DFT results

Crystal & Symmetry & Method & Result & lab value \\
\hline
AlAs₃GaIn₂Sb & Pmm2, no. 25 & PBEsol & unit-cell edge length a 4.239 Å; cell length b 8.454 Å; unit-cell edge length c 5.974 Å; D$_{calc}$ 5.220 g/cm³; average nearest-neighbour interatomic distance 2.542 Å; distance from antimony to the closest atom in its first coordination shell 2.612 Å & - \\
MgCdZn2O4 & P3m1 & PBEsol & unit-cell edge length a 3.314 Å; unit-cell edge length c 10.83 Å; D$_{calc}$ 5.341 g/cm³; average nearest-neighbour interatomic distance 1.991 Å; distance from magnesium to the closest atom in its first coordination shell 1.958 Å; longest Mg–neighbour distance in the first coordination sphere 1.995 Å & - \\
silica (SiO$_{2}$) & C222$_{1}$, No. 20 & PBEsol & electron effective mass m* 0.55 m_0 & SiO2 (amorphous): electron mass 0.5 m_e (film, tunnelling effective mass, thermally grown thin oxide, Fowler-Nordheim tunnelling) \\
Zn$_{5}$MnO$_{6}$ & P3m1, No. 156 & PET-OMat-S (machine-learned potential) & volume 12.7 Å³/atom & - \\